Relaxed structures from a DFT study of an O vacancy near the interface of GeO2 on Ge(111)

They can include metastable forms and reference structures, such as a clean host or a free molecule. Learned potentials proposed many of the starting structures, and made any amorphous part.

A periodic cell (Ge119H4O63, charge -2), relaxed in HSE06:
186
Lattice="12.0419 0 0 -2.007 10.4286 0 0.332 0.7601 27.855" pbc="T T T"
Ge 4.204 0.223 0.79
Ge 6.19 3.686 0.796
Ge 4.108 7.218 0.859
Ge 11.919 0.299 0.991
Ge 2.105 3.615 0.954
Ge -0.012 7.15 0.965
Ge 10.096 3.747 1.137
Ge 8.14 0.234 1.177
Ge 8.179 7.27 1.213
Ge 0.03 9.557 1.48
Ge 2.091 6.017 1.595
Ge 6.099 6.028 1.613
Ge 4.166 2.528 1.654
Ge 0.07 2.576 1.837
Ge 4.083 9.468 1.79
Ge 8.089 2.574 1.859
Ge 10.111 6.027 1.985
Ge 8.084 9.526 2.058
Ge 0.076 9.527 4.049
Ge 4.134 2.535 4.136
Ge 2.084 6.018 4.091
Ge 6.102 6.012 4.112
Ge 4.095 9.498 4.234
Ge 0.095 2.557 4.27
Ge 8.092 2.579 4.293
Ge 10.123 6.015 4.391
Ge 8.111 9.509 4.445
Ge 4.085 4.863 4.949
Ge 2.114 1.381 4.997
Ge 2.052 8.334 4.968
Ge 6.093 1.386 5.06
Ge 10.108 1.434 5.106
Ge 0.126 4.868 5.076
Ge 8.056 4.892 5.102
Ge 6.067 8.294 5.068
Ge 10.163 8.361 5.103
Ge 4.081 4.858 7.416
Ge 2.107 1.38 7.475
Ge 6.101 1.397 7.505
Ge 10.108 1.425 7.533
Ge 0.118 4.854 7.517
Ge 8.062 4.886 7.548
Ge 2.07 8.33 7.456
Ge 6.072 8.307 7.517
Ge 10.137 8.343 7.559
Ge 12.113 0.25 8.31
Ge 2.12 3.694 8.335
Ge 6.041 3.715 8.335
Ge 10.1 3.752 8.309
Ge 4.055 7.143 8.314
Ge 0.094 7.157 8.344
Ge 2.096 10.65 8.296
Ge 6.097 10.642 8.296
Ge 8.082 7.198 8.379
Ge 10.09 3.759 10.746
Ge 2.123 10.649 10.745
Ge 6.106 10.641 10.741
Ge 2.136 3.714 10.808
Ge 6.022 3.71 10.796
Ge 0.106 7.135 10.788
Ge 4.058 7.123 10.783
Ge 10.103 10.684 10.752
Ge 8.059 7.187 10.856
Ge 0.085 9.491 11.434
Ge 0.067 2.602 11.501
Ge 8.06 2.557 11.46
Ge 4.112 9.445 11.541
Ge 10.094 6.059 11.632
Ge 8.102 9.525 11.647
Ge 4.076 2.482 11.732
Ge 6.032 5.997 11.724
Ge 2.082 6.003 11.756
Ge 0.129 9.448 13.821
Ge 0.067 2.614 13.921
Ge 8.049 2.573 13.866
Ge 4.133 9.403 13.976
Ge 10.056 6.038 14.091
Ge 8.116 9.524 14.13
Ge 5.996 5.936 14.241
Ge 4.069 2.432 14.26
Ge 1.982 6.06 14.284
Ge 10.068 1.508 14.645
Ge 1.919 1.258 14.718
Ge 6.201 1.25 14.791
Ge 8.071 4.81 14.802
Ge 10.201 8.404 14.771
Ge -0.053 4.841 14.944
Ge 6.132 8.301 14.909
Ge 2.081 8.449 14.88
Ge 3.91 4.744 15.079
O 9.976 2.141 16.305
H 8.258 4.642 16.304
O 6.808 0.737 16.375
O 1.274 1.064 16.369
O 10.594 8.616 16.501
O 2.008 9.084 16.494
O 6.451 8.307 16.661
O 3.755 4.233 16.769
O 1.358 6.615 17.052
O 3.937 7.269 17.207
Ge 0.25 5.333 17.34
Ge -1.272 10.136 17.348
O 6.266 5.67 17.637
Ge 5.544 7.277 17.775
Ge 10.166 1.498 17.905
O 6.423 2.946 17.901
O 9.137 10.485 17.879
Ge 6.93 1.264 18.036
Ge 2.315 7.982 17.991
Ge 2.897 3.863 18.23
O 1.176 4.069 18.163
O 10.949 5.913 18.317
O 8.602 1.202 18.574
O 3.212 2.195 18.583
O -0.126 10.001 18.634
Ge 6.823 4.417 18.705
O 11.016 2.73 18.798
O 8.555 4.507 18.87
O 3.988 10.698 19.052
O 8.645 7.302 19.307
Ge 9.581 5.825 19.368
O 5.831 7.75 19.431
O 3.517 4.898 19.511
Ge 2.539 0.908 19.588
O 6.169 4.422 20.333
Ge 7.343 7.97 20.259
O 1.099 1.477 20.421
Ge 11.792 2.538 20.351
O 7.629 9.677 20.357
O 1.724 10.776 20.653
Ge 5.562 0.768 20.821
Ge 4.529 4.635 20.89
O 0.306 4.044 21.013
O 10.027 5.639 21.034
O 10.474 1.913 21.328
O 3.941 9.508 21.582
O 0.553 6.734 21.708
Ge 7.889 10.749 21.686
O 7.238 7.171 21.826
O 3.895 3.318 21.852
Ge -0.516 5.328 21.866
O 4.572 6.011 21.948
O 0.21 9.487 22.64
O 9.2 9.985 22.566
O 6.424 10.866 22.611
Ge 5.911 6.677 22.84
Ge 0.889 7.906 22.939
Ge 3.925 9.033 23.208
H 11.225 4.965 23.299
O 2.076 1.831 23.399
H 8.606 0.734 23.511
Ge 3.381 2.983 23.463
O 2.521 7.993 23.488
O 5.272 8.021 23.727
O 6.43 5.448 24.033
Ge 0.049 10.61 23.954
O 2.756 4.439 24.218
O -0.077 7.393 24.33
Ge 9.165 9.807 24.268
O 4.649 2.39 24.525
O 4 10.29 24.467
O 8.758 8.151 24.553
O -1.358 10.301 24.916
O 7.977 10.887 24.96
O 1.276 10.381 25.176
Ge 4.8 0.799 25.27
O 9.942 3.11 25.768
Ge 2.942 5.049 25.827
Ge 6.189 5.491 25.762
Ge 0.434 6.749 25.834
O 9.241 5.797 25.898
O -0.13 5.099 25.962
O 2.15 6.584 26.04
Ge 8.497 7.353 26.052
O 4.542 5.514 26.277
O 6.809 7.024 26.338
Ge 10.115 1.478 26.359
Ge 10.34 4.611 26.576
O 6.845 4.285 26.875
O 5.135 1.017 26.962
O 2.406 3.943 27.064
O -0.145 7.777 27.102
O 11.648 1.342 27.185
H 4.422 8.134 27.197
O 8.713 0.997 27.27
O 8.942 8.393 27.361

A periodic cell (Ge238H8O127), relaxed in HSE06:
373
Lattice="10.0349 10.4286 0 -14.0489 10.4286 0 0.332 0.7601 27.855" pbc="T T T"
Ge 2.213 10.609 0.738
Ge -9.852 10.62 0.808
Ge -7.866 14.108 0.819
Ge 4.177 14.1 0.812
Ge -7.937 7.207 0.878
Ge 4.101 7.204 0.878
Ge 0.087 14.04 0.946
Ge -0.134 0.285 0.987
Ge 2.097 3.605 0.955
Ge -0.021 7.133 0.99
Ge -2.131 10.716 0.994
Ge -2.02 17.571 0.987
Ge -1.955 3.737 1.146
Ge -3.949 14.171 1.138
Ge -3.874 7.258 1.222
Ge 6.126 10.643 1.189
Ge -5.916 10.657 1.192
Ge -5.876 17.69 1.224
Ge -12.017 9.548 1.49
Ge 0.039 9.546 1.462
Ge -5.942 6.015 1.629
Ge 2.092 6.006 1.607
Ge -9.885 12.942 1.645
Ge 2.156 12.928 1.609
Ge 0.09 16.439 1.607
Ge -7.949 16.451 1.629
Ge 0.07 2.564 1.833
Ge -7.951 9.457 1.809
Ge 4.087 9.456 1.799
Ge -1.931 12.995 1.838
Ge -5.95 13 1.866
Ge 6.086 12.987 1.868
Ge -1.937 6.019 2
Ge -3.935 16.452 1.996
Ge -3.953 9.519 2.06
Ge 8.09 9.519 2.067
Ge 0.079 9.526 4.042
Ge -5.937 6.006 4.127
Ge 2.082 6.013 4.102
Ge -11.966 9.527 4.061
Ge -9.918 12.96 4.134
Ge 2.123 12.951 4.111
Ge -7.945 16.441 4.127
Ge 0.079 16.444 4.101
Ge -7.94 9.496 4.25
Ge 4.094 9.499 4.243
Ge 0.093 2.553 4.269
Ge -5.949 13.01 4.3
Ge -1.912 12.984 4.271
Ge 6.09 13.004 4.302
Ge -1.922 6.014 4.404
Ge -3.929 9.507 4.446
Ge -3.923 16.449 4.404
Ge 8.115 9.51 4.453
Ge 4.092 4.862 4.948
Ge 2.086 15.282 4.939
Ge -9.979 8.337 4.969
Ge 2.059 8.336 4.964
Ge -11.93 11.814 5
Ge 0.114 11.81 4.989
Ge -3.976 4.888 5.113
Ge 0.129 4.866 5.076
Ge -5.96 8.294 5.074
Ge 6.079 8.302 5.069
Ge -1.87 8.366 5.097
Ge -7.945 11.821 5.052
Ge 4.091 11.819 5.053
Ge -3.93 11.861 5.106
Ge 8.111 11.863 5.113
Ge -5.981 15.325 5.106
Ge -1.874 15.298 5.073
Ge -3.877 18.799 5.113
Ge 4.086 4.864 7.416
Ge 2.081 15.285 7.412
Ge 0.119 4.858 7.519
Ge -9.964 8.336 7.457
Ge -5.957 8.311 7.523
Ge 2.074 8.338 7.452
Ge 6.084 8.322 7.518
Ge -11.938 11.819 7.48
Ge -7.938 11.834 7.496
Ge 0.105 11.817 7.47
Ge 4.102 11.833 7.502
Ge -3.93 11.855 7.534
Ge 8.111 11.859 7.542
Ge -1.881 15.29 7.513
Ge -3.969 4.889 7.561
Ge -1.899 8.354 7.557
Ge -5.976 15.324 7.551
Ge -3.903 18.792 7.574
Ge 0.086 0.275 8.339
Ge 2.128 3.708 8.334
Ge -1.926 3.755 8.32
Ge -7.97 7.148 8.302
Ge 0.104 7.168 8.33
Ge 4.073 7.159 8.293
Ge -9.93 10.662 8.282
Ge -5.932 10.651 8.286
Ge -1.918 10.69 8.315
Ge 2.109 10.662 8.283
Ge 6.111 10.657 8.298
Ge 0.124 14.133 8.33
Ge -7.993 14.153 8.322
Ge -3.931 14.187 8.294
Ge 4.048 14.15 8.334
Ge -1.9 17.596 8.335
Ge -3.939 7.204 8.382
Ge -5.948 17.64 8.375
Ge -9.906 10.669 10.729
Ge -5.922 10.655 10.729
Ge 2.134 10.67 10.73
Ge 6.126 10.662 10.748
Ge -3.942 14.198 10.727
Ge 2.139 3.726 10.81
Ge -1.941 3.765 10.761
Ge -7.957 7.136 10.772
Ge 0.101 7.16 10.772
Ge 4.092 7.151 10.757
Ge -1.923 10.701 10.764
Ge 10.115 10.725 10.794
Ge 0.134 14.148 10.808
Ge 4.026 14.149 10.794
Ge -8.012 14.15 10.778
Ge -1.9 17.584 10.778
Ge -3.96 7.199 10.863
Ge -5.967 17.637 10.851
Ge -11.932 9.513 11.42
Ge 0.115 9.511 11.432
Ge -5.963 13.005 11.432
Ge -7.913 9.462 11.518
Ge 4.129 9.471 11.519
Ge 6.065 13.004 11.477
Ge -1.929 13.052 11.517
Ge 0.085 2.652 11.58
Ge -1.921 6.063 11.638
Ge -3.922 9.544 11.636
Ge -3.934 16.493 11.619
Ge -5.98 6.008 11.716
Ge 2.106 6.046 11.676
Ge 8.125 9.542 11.661
Ge -9.952 12.934 11.711
Ge 2.087 12.93 11.725
Ge -7.985 16.441 11.689
Ge 0.092 16.457 11.708
Ge -11.936 9.494 13.808
Ge 0.126 9.474 13.825
Ge -5.967 13.039 13.833
Ge 6.071 13.032 13.889
Ge -1.928 13.085 13.945
Ge 0.103 2.744 14.032
Ge -7.872 9.437 13.955
Ge 4.183 9.453 13.952
Ge -1.954 6.06 14.098
Ge -3.919 9.568 14.116
Ge 8.144 9.565 14.15
Ge -3.975 16.475 14.076
Ge -6.005 5.94 14.231
Ge 2.092 6.098 14.168
Ge -9.965 12.854 14.234
Ge -8.014 16.376 14.194
Ge 0.043 16.495 14.214
Ge 2.076 12.852 14.253
Ge -1.85 8.414 14.735
Ge -12.12 11.729 14.737
Ge -7.807 11.726 14.73
Ge -0.081 11.714 14.728
Ge -3.967 11.976 14.665
Ge 8.103 11.991 14.666
Ge -3.921 4.835 14.843
Ge -9.946 8.488 14.791
Ge 2.134 8.492 14.819
Ge 4.228 11.71 14.806
Ge -5.949 15.26 14.806
Ge -3.833 18.825 14.761
Ge -5.877 8.308 14.89
Ge 6.16 8.304 14.884
Ge -2 15.345 14.935
Ge 3.97 4.738 15.025
Ge 0.069 5.058 15.028
Ge 1.954 15.159 15.068
O -7.197 11.224 16.333
O -4.118 12.579 16.341
O 7.884 12.559 16.342
H -5.806 15.099 16.315
H -3.758 4.692 16.351
O 4.687 11.088 16.429
O -12.743 11.459 16.392
O -0.752 11.479 16.376
O -1.443 8.578 16.48
O -10.014 9.008 16.516
O 2.03 9.021 16.53
O -3.363 18.984 16.492
O -5.605 8.332 16.666
O 6.344 8.274 16.669
O 3.741 4.374 16.757
O 1.745 14.726 16.791
O -8.04 7.228 17.295
Ge -1.331 10.107 17.299
Ge -3.286 20.517 17.313
Ge -1.793 15.68 17.376
Ge 0.305 5.584 17.489
O 3.885 7.213 17.486
O -0.634 16.975 17.496
O -5.756 5.675 17.715
O -7.827 16.042 17.704
Ge 5.584 7.232 17.839
Ge -6.393 7.295 17.824
Ge -9.601 7.857 17.768
O 9.103 10.393 17.775
O 4.469 13.393 17.834
O -2.952 10.449 17.861
Ge -3.897 11.911 17.92
Ge 8.183 11.869 17.895
Ge 2.458 8.131 17.992
Ge -7.081 11.704 17.985
Ge 4.992 11.74 18.007
O 1.201 4.194 18.109
O -7.772 13.301 18.053
O -0.855 14.364 18.094
Ge 2.908 3.914 18.203
O -1.287 5.784 18.177
O 1.192 6.947 18.168
Ge 0.874 14.26 18.213
O -3.153 16.243 18.317
O -10.923 12.637 18.48
O -0.18 9.975 18.594
O -5.466 11.628 18.614
O 6.622 11.58 18.595
O 1.208 12.581 18.572
O -12.218 10.01 18.659
O -0.922 2.613 18.776
O -3.041 13.114 18.838
Ge -7.256 14.789 18.775
O -5.525 14.835 18.84
Ge 4.808 14.815 18.759
O -7.983 10.527 18.861
O -3.52 4.465 19.026
O 4.085 10.92 19.212
O -3.479 7.299 19.271
O -5.471 17.623 19.277
Ge -2.513 5.843 19.388
O -9.607 8.391 19.417
Ge -4.515 16.159 19.374
O 3.56 4.833 19.545
O -6.232 7.842 19.462
O 5.831 7.809 19.457
Ge 0.413 11.341 19.519
Ge -11.615 11.412 19.519
O 1.431 15.259 19.544
Ge 3.033 9.726 19.899
Ge -8.967 9.864 20.11
Ge -4.702 7.989 20.309
O 7.715 9.642 20.34
O 4.081 14.69 20.338
Ge -6.679 18.375 20.287
Ge -0.281 2.528 20.391
O -4.411 9.69 20.415
Ge -2.292 12.961 20.406
O -7.852 14.815 20.414
O 1.134 1.534 20.521
O 1.644 10.613 20.5
O -10.298 10.898 20.529
O -0.916 11.908 20.469
Ge -9.505 15.008 20.948
Ge 2.461 14.972 20.911
O 0.227 4.077 20.965
O -2.028 5.762 21.042
O -1.729 14.478 21.02
O -4.107 15.959 21.041
O 8.427 12.328 21.332
O 3.851 9.204 21.357
O -3.598 12.345 21.383
O -8.037 9.602 21.544
O 0.52 6.731 21.729
Ge 7.866 10.722 21.688
O -1.61 17.178 21.688
O -4.828 7.104 21.816
Ge -4.173 10.753 21.764
O -6.814 17.571 21.837
Ge -0.563 5.339 21.882
O 4.554 6.003 21.938
O 1.904 13.631 21.88
O -10.047 13.657 21.904
Ge -2.6 15.727 21.892
O 2.54 16.39 21.908
O 6.334 10.806 22.498
O 0.193 9.492 22.646
O -2.855 9.99 22.618
O 9.169 9.985 22.584
O -5.661 10.874 22.645
O -1.787 19.96 22.586
Ge -6.165 6.616 22.828
Ge 5.891 6.668 22.845
Ge -1.22 18.338 22.91
Ge 0.795 7.889 22.984
Ge 3.828 8.982 23.085
Ge -8.17 9.008 23.175
H -0.865 4.936 23.302
O -9.558 7.956 23.252
H -2.874 15.367 23.329
O 2.462 7.961 23.438
H 6.421 11.099 23.412
O 0.031 12.232 23.413
O -11.967 12.26 23.402
Ge -10.65 13.393 23.509
Ge 1.331 13.388 23.499
O -6.806 8.024 23.621
O 5.231 8.084 23.608
H -5.499 11.127 23.562
Ge -12.018 10.61 23.948
O -5.671 5.415 24.032
Ge 0.007 10.591 23.99
O -7.669 15.891 24.047
O 3.878 10.391 24.136
O 2.781 4.442 24.206
O 0.714 14.87 24.187
Ge -2.908 9.786 24.324
O -2.124 17.896 24.34
Ge -4.916 20.231 24.292
O -0.154 7.392 24.364
O -8.102 10.28 24.373
O -3.325 8.128 24.56
O -9.41 12.79 24.591
O 2.575 12.825 24.6
O -5.297 18.568 24.559
O -3.384 20.73 24.906
O -1.378 10.258 24.964
O -4.092 10.881 24.984
O 7.937 10.88 24.953
O -10.777 10.318 25.14
O 1.263 10.33 25.171
Ge 2.772 11.192 25.227
Ge -9.276 11.182 25.289
O -2.128 3.088 25.773
Ge 2.921 5.058 25.825
Ge -5.887 5.463 25.775
O -4.097 13.537 25.763
Ge 0.89 15.488 25.803
Ge -7.884 15.928 25.79
Ge -1.598 17.205 25.83
O -0.167 5.072 25.942
O -2.835 5.768 25.895
Ge 0.386 6.722 25.86
O -2.17 15.559 25.906
O -4.85 16.206 25.906
O 0.128 17.049 25.929
O 2.112 6.589 25.982
Ge -3.577 7.322 26.062
Ge -5.566 17.774 26.064
O 4.511 5.552 26.276
O -5.274 7.009 26.313
O 2.494 15.926 26.261
O -7.265 17.474 26.322
Ge -3.949 11.913 26.38
Ge 8.08 11.887 26.368
Ge -1.733 4.586 26.586
Ge -3.716 15.043 26.575
O 3.199 11.271 26.907
O -7.236 14.715 26.887
O 4.811 14.694 26.882
O -8.906 11.313 26.971
O 0.322 14.409 27.044
O 2.383 3.951 27.055
O -0.178 7.743 27.13
O -2.152 18.212 27.116
O -0.414 1.307 27.178
H -7.621 8.118 27.216
H 4.415 8.118 27.217
O -2.411 11.755 27.189
O -5.359 11.446 27.281
O 6.683 11.398 27.279
O -3.129 8.369 27.361
O -5.113 18.812 27.369

A periodic cell (Ge238H8O127, charge -1, net moment 1 μB), relaxed in HSE06:
373
Lattice="10.0349 10.4286 0 -14.0489 10.4286 0 0.332 0.7601 27.855" pbc="T T T"
Ge -9.851 10.627 0.799
Ge 2.192 10.631 0.821
Ge -7.86 14.107 0.814
Ge 4.18 14.11 0.809
Ge -7.936 7.213 0.876
Ge 4.101 7.211 0.878
Ge 0.097 14.045 0.937
Ge -0.126 0.287 1.004
Ge 2.097 3.61 0.958
Ge -0.013 7.141 0.991
Ge -2.135 10.718 1.007
Ge -2.017 17.568 0.981
Ge -1.944 3.74 1.144
Ge -3.951 14.168 1.132
Ge -3.868 7.261 1.227
Ge -5.917 10.657 1.191
Ge 6.126 10.655 1.19
Ge -5.875 17.69 1.215
Ge -12.013 9.545 1.488
Ge 0.028 9.548 1.496
Ge -5.941 6.022 1.628
Ge 2.095 6.011 1.612
Ge -9.883 12.946 1.641
Ge 2.158 12.952 1.646
Ge 0.092 16.441 1.606
Ge -7.948 16.452 1.624
Ge 0.075 2.567 1.843
Ge -7.955 9.462 1.806
Ge 4.089 9.459 1.815
Ge -1.927 13.002 1.831
Ge -5.949 12.999 1.867
Ge 6.089 12.997 1.865
Ge -1.929 6.021 2
Ge -3.936 16.45 1.988
Ge -3.958 9.521 2.068
Ge 8.086 9.518 2.064
Ge -5.941 6.009 4.126
Ge 2.078 6.015 4.106
Ge -11.968 9.522 4.057
Ge 0.072 9.524 4.063
Ge -9.921 12.96 4.13
Ge 2.122 12.963 4.135
Ge -7.948 16.44 4.123
Ge 0.077 16.443 4.102
Ge -7.948 9.497 4.247
Ge 0.09 2.553 4.276
Ge 4.098 9.496 4.255
Ge -5.953 13.008 4.299
Ge -1.911 12.986 4.267
Ge 6.087 13.005 4.3
Ge -1.924 6.014 4.404
Ge -3.927 16.442 4.394
Ge -3.934 9.508 4.454
Ge 8.109 9.504 4.45
Ge 4.09 4.863 4.947
Ge -9.984 8.334 4.971
Ge 2.058 8.336 4.973
Ge -11.932 11.81 4.995
Ge 0.111 11.813 4.999
Ge 2.084 15.29 4.955
Ge -3.981 4.889 5.11
Ge 0.124 4.866 5.08
Ge -5.969 8.296 5.074
Ge 6.077 8.295 5.081
Ge -1.877 8.364 5.108
Ge -7.951 11.82 5.052
Ge 4.09 11.82 5.06
Ge -3.932 11.864 5.105
Ge 8.106 11.858 5.108
Ge -5.986 15.322 5.104
Ge -1.877 15.297 5.074
Ge -3.881 18.79 5.102
Ge 4.078 4.862 7.414
Ge 2.074 15.286 7.425
Ge 0.108 4.854 7.521
Ge -9.973 8.331 7.459
Ge -5.971 8.31 7.521
Ge 2.068 8.333 7.459
Ge 6.073 8.311 7.53
Ge -11.946 11.813 7.472
Ge -7.949 11.832 7.496
Ge 0.1 11.814 7.478
Ge 4.094 11.83 7.508
Ge 8.101 11.849 7.535
Ge -3.938 11.856 7.532
Ge -5.985 15.319 7.55
Ge -1.888 15.285 7.516
Ge -3.982 4.885 7.556
Ge -1.908 8.349 7.565
Ge -3.913 18.774 7.56
Ge 0.078 0.254 8.313
Ge -1.943 3.746 8.312
Ge 2.121 3.702 8.324
Ge -7.98 7.148 8.311
Ge 0.097 7.162 8.334
Ge 4.06 7.15 8.312
Ge 6.102 10.65 8.3
Ge -9.941 10.658 8.28
Ge -5.94 10.651 8.282
Ge -1.928 10.689 8.314
Ge 2.103 10.657 8.293
Ge 0.116 14.129 8.34
Ge 4.04 14.146 8.346
Ge -8.003 14.15 8.323
Ge -3.94 14.186 8.3
Ge -1.909 17.589 8.339
Ge -3.955 7.201 8.376
Ge -5.956 17.63 8.38
Ge -1.966 3.75 10.749
Ge 6.109 10.649 10.747
Ge -9.92 10.665 10.726
Ge -5.932 10.654 10.725
Ge 2.124 10.657 10.742
Ge -3.955 14.195 10.735
Ge 2.126 3.725 10.795
Ge -7.97 7.132 10.78
Ge 0.1 7.144 10.773
Ge 4.059 7.135 10.78
Ge -1.935 10.699 10.759
Ge 10.104 10.691 10.758
Ge -8.028 14.148 10.78
Ge 0.123 14.14 10.818
Ge 4.013 14.14 10.809
Ge -1.914 17.573 10.784
Ge -3.981 7.193 10.851
Ge -5.985 17.623 10.857
Ge -11.941 9.502 11.421
Ge 0.095 9.499 11.426
Ge -5.979 13.002 11.434
Ge 0.07 2.615 11.501
Ge -7.925 9.463 11.51
Ge 4.121 9.459 11.537
Ge -1.942 13.047 11.525
Ge 6.048 12.986 11.494
Ge -1.939 6.057 11.606
Ge -3.932 9.537 11.627
Ge 8.113 9.532 11.649
Ge -3.949 16.488 11.637
Ge -5.996 6.005 11.727
Ge 2.082 6.02 11.729
Ge -9.972 12.931 11.705
Ge 2.073 12.917 11.74
Ge -8.008 16.434 11.703
Ge 0.08 16.45 11.716
Ge -11.943 9.478 13.812
Ge 0.109 9.459 13.813
Ge -5.986 13.03 13.835
Ge 0.064 2.647 13.922
Ge -7.889 9.449 13.942
Ge 6.026 12.999 13.911
Ge 4.147 9.414 13.971
Ge -1.941 13.08 13.955
Ge -1.991 6.032 14.053
Ge 8.118 9.538 14.135
Ge -3.92 9.552 14.103
Ge -3.996 16.472 14.1
Ge -6.032 5.942 14.247
Ge 1.99 6.077 14.242
Ge -9.992 12.884 14.227
Ge -8.048 16.369 14.21
Ge 0.029 16.483 14.225
Ge 2.055 12.827 14.272
Ge 8.075 11.953 14.644
Ge -1.855 8.386 14.729
Ge -12.128 11.72 14.711
Ge -7.843 11.737 14.731
Ge -0.107 11.689 14.733
Ge -3.982 11.962 14.657
Ge -3.95 4.822 14.817
Ge -9.947 8.479 14.788
Ge 2.087 8.474 14.843
Ge 4.19 11.665 14.847
Ge -5.977 15.25 14.813
Ge -3.85 18.83 14.769
Ge -0.04 4.888 14.946
Ge -5.896 8.326 14.875
Ge 6.145 8.293 14.899
Ge 3.919 4.763 15.048
Ge -2.017 15.34 14.954
Ge 1.94 15.141 15.072
O -2.042 2.146 16.314
H -3.726 4.708 16.317
O -7.244 11.235 16.337
O -4.143 12.56 16.332
H -5.829 15.075 16.32
O -12.745 11.491 16.376
O -0.798 11.453 16.368
O -1.485 8.557 16.475
O -9.985 9.027 16.505
O 2.046 9.098 16.492
O 4.641 11.093 16.481
O -3.389 19.023 16.498
O 6.439 8.276 16.664
O -5.652 8.425 16.652
O 3.771 4.31 16.765
O 1.751 14.746 16.803
O 1.373 6.645 17.138
O -8.045 7.228 17.338
O 3.933 7.284 17.329
Ge -1.351 10.08 17.308
Ge -3.27 20.554 17.319
Ge 0.237 5.358 17.359
Ge -1.789 15.696 17.395
O -0.672 17.032 17.473
O -5.7 5.766 17.639
O 4.602 13.501 17.685
O -7.814 16.081 17.717
Ge 5.574 7.277 17.816
Ge -6.386 7.356 17.814
Ge -9.606 7.881 17.773
O -2.984 10.42 17.845
Ge 2.337 7.997 17.913
O 9.156 10.458 17.872
Ge -3.905 11.894 17.91
Ge 8.193 11.91 17.896
Ge -7.094 11.73 17.983
Ge 4.975 11.823 18.026
O -7.754 13.337 18.04
O -0.836 14.4 18.117
Ge 2.908 3.917 18.209
O 1.185 4.095 18.159
Ge 0.89 14.224 18.215
O -3.155 16.251 18.335
O -1.038 5.977 18.393
O 6.625 11.577 18.542
O 1.182 12.533 18.499
O -10.853 12.654 18.531
O -0.219 9.944 18.611
O -12.155 10.028 18.625
O -5.477 11.638 18.608
Ge 4.892 14.897 18.656
O -0.995 2.709 18.795
O -3.025 13.093 18.809
Ge -7.261 14.824 18.779
O -3.425 4.567 18.883
O -7.996 10.565 18.878
O -5.528 14.866 18.88
O -3.394 7.358 19.309
O 4.023 11.297 19.34
O -5.446 17.669 19.312
Ge -2.431 5.896 19.408
O -9.605 8.411 19.423
Ge -4.515 16.19 19.4
O 3.527 4.884 19.539
O 5.83 7.832 19.45
O -6.183 7.864 19.46
Ge 0.458 11.291 19.518
Ge -11.596 11.427 19.523
O 1.474 15.197 19.553
Ge 3.209 9.828 19.983
Ge -8.969 9.883 20.123
O 4.186 14.764 20.246
Ge -4.655 8.028 20.309
Ge 7.356 7.969 20.295
Ge -0.282 2.568 20.38
O -4.408 9.736 20.409
O 7.673 9.669 20.386
O -0.875 11.92 20.447
Ge -2.253 12.958 20.369
O -7.881 14.823 20.411
O 1.108 1.534 20.468
O 1.675 10.619 20.524
O -10.31 10.894 20.568
Ge -9.531 15.046 20.937
Ge 2.572 14.967 20.873
O 0.263 4.083 21.011
O -1.71 14.492 20.968
O -2.036 5.709 21.083
O -4.089 15.986 21.064
O 8.445 12.348 21.334
O -3.555 12.373 21.378
O -8.027 9.613 21.549
O 4.032 9.641 21.579
O 0.532 6.765 21.718
Ge 7.888 10.75 21.722
O -1.575 17.17 21.685
O -4.783 7.159 21.828
Ge -4.157 10.793 21.759
O -6.825 17.568 21.835
Ge -0.535 5.363 21.902
O 4.543 6.027 21.947
O 2.092 13.638 21.895
O -10.08 13.687 21.886
Ge -2.569 15.717 21.877
O 2.614 16.401 21.856
O 0.193 9.523 22.641
O -2.854 9.997 22.606
O 9.214 10.01 22.594
O -5.641 10.935 22.646
O 6.423 10.869 22.639
O -1.78 19.945 22.595
Ge -6.127 6.638 22.813
Ge 5.89 6.668 22.857
Ge -1.201 18.327 22.913
Ge 0.855 7.939 22.954
Ge -8.155 9.014 23.178
Ge 3.927 9.071 23.19
H -0.812 4.98 23.333
O -9.54 7.96 23.263
H -2.816 15.333 23.313
O 2.526 8.027 23.368
O -11.963 12.25 23.396
O 0.131 12.278 23.382
Ge -10.656 13.397 23.494
Ge 1.454 13.405 23.488
O -6.789 8.031 23.617
H -5.465 11.141 23.573
H 6.608 11.126 23.551
O 5.269 8.056 23.687
Ge -12.006 10.602 23.95
O -5.644 5.437 24.026
Ge 0.061 10.642 23.968
O -7.667 15.865 24.041
O 2.774 4.435 24.213
O 0.824 14.886 24.175
Ge -2.858 9.814 24.313
O -2.109 17.868 24.337
Ge -4.891 20.228 24.297
O -0.081 7.439 24.352
O -8.082 10.284 24.381
O 4.004 10.318 24.433
O -3.21 8.144 24.571
O -9.404 12.793 24.564
O 2.666 12.827 24.614
O -5.293 18.568 24.552
O -1.348 10.37 24.931
O -3.359 20.712 24.925
O -4.079 10.857 24.996
O 7.971 10.876 24.983
O -10.758 10.319 25.136
O 1.299 10.363 25.164
Ge -9.263 11.193 25.279
Ge 2.81 11.216 25.307
O -2.079 3.1 25.77
Ge 2.931 5.054 25.829
Ge -5.853 5.498 25.77
Ge 0.43 6.758 25.846
O -4.09 13.526 25.757
Ge 0.945 15.498 25.797
Ge -7.871 15.908 25.783
Ge -1.583 17.182 25.828
O -0.14 5.112 25.935
O -2.822 5.771 25.908
O -2.152 15.537 25.921
O -4.827 16.205 25.885
O 0.144 17.039 25.924
O 2.154 6.602 25.98
Ge -3.529 7.344 26.061
Ge -5.559 17.766 26.053
O 4.53 5.503 26.295
O -5.232 7.048 26.288
O 2.531 15.984 26.27
O -7.253 17.453 26.323
Ge -3.943 11.903 26.381
Ge 8.106 11.903 26.38
Ge -1.697 4.604 26.583
Ge -3.712 15.033 26.568
O -7.208 14.705 26.887
O 4.826 14.721 26.881
O -8.903 11.343 26.963
O 3.154 11.361 26.997
O 0.38 14.411 27.034
O 2.366 3.96 27.06
O -0.142 7.773 27.122
O -2.139 18.197 27.109
O -0.391 1.314 27.191
H -7.619 8.126 27.214
H 4.415 8.125 27.216
O -2.41 11.753 27.2
O -5.357 11.444 27.281
O 6.695 11.434 27.281
O -3.097 8.379 27.375
O -5.105 18.802 27.36
